Computed values

Q: What does r²SCAN with HSE06 band edges give for the Bi3Ir–a-SiO2 interface (remark: a learned potential made the glass; doubtful)?
A: The hole barrier is 5.309 eV.